First-principles data

compound  symmetry  case  method  remark  result
InGa3PSb3  P3m1, no. 156  [1-100] axis strained uniaxially by -2%  PET-OMAD-S (machine-learned potential)  -  energy relative to the unstrained cell 2.069 meV/atom; uniaxial stress, positive in tension -1.187 GPa
CdB2PbO6  R-3, no. 148  (10-10) biaxial strain, ε = -1.2%  DFT-PBEsol  -  lowest optical phonon at the zone centre (negative if imaginary) 111.5 cm⁻¹; mean electronic relative permittivity 4.613; long-wavelength refractive index (mean over directions) 2.148
AlB2PAs2  Imm2  -  GW (G0W0 from PBE)  -  calculated band gap 1.23 eV
ScTiAg  P4/nmm, no. 129  -  r2SCAN+SOC  -  volume 19.2 Å³ per atom
AlSbSiSe  P3m1  -  HSE06+D3(BJ)  -  calculated band gap 1.55 eV
ordered Hf0.75Zr0.25  Pmm2, no. 25  -  DFT-r2SCAN  -  resistivity at 300 K 32.6 μΩ cm
Ba4Ge3O10  I4/mmm, no. 139  -  DFT-r2SCAN  -  energy of formation -2.41 eV per atom
MgCd3STe3  Amm2, no. 38  -  PET-OMat-S (machine-learned potential)  without LO-TO splitting  top optical phonon 262 cm⁻¹
Hg7Se3Te4  R3m, no. 160  -  DFT-r2SCAN  without LO-TO splitting  top optical phonon 167 cm⁻¹
NiAs-type TiSe  P63/mmc  -2% biaxial strain in the (11-20) plane  DFT (LDA)  -  density of states within about 0.2 eV of the Fermi level 0.689 states/eV per atom; energy relative to the unstrained cell 10.18 meV/atom; mean in-plane stress, positive in tension -5.161 GPa
In3GaP4  P3m1  -  DFT-r2SCAN  -  lowest optical phonon at the zone centre (negative if imaginary) 47.17 cm⁻¹
Pt2P3N  P21, no. 4  -  DFT-PBEsol  doubtful: the gap is so narrow that the bands may be inverted  hole mass (harmonic mean over directions) 0.239 m_e
BaGaAlS4  P4/nbm  -  DFT-r2SCAN  -  mean electronic relative permittivity 4.317; long-wavelength refractive index (mean over directions) 2.078; birefringence (extraordinary less ordinary index) 0.132
Ba4CaTe5  I4/mmm  +0.8% biaxial strain in the (110) plane  PBE0  -  lowest optical phonon at the zone centre (negative if imaginary) 26.82 cm⁻¹
CaScCu2Pb2  P-3m1, no. 164  (0001) biaxial strain, ε = +0.5%  DFT-HSE06  -  calculated band gap 0.00 eV
SrPbSn2O6  Imm2, no. 44  -  DFT-HSE06  -  calculated band gap 2.79 eV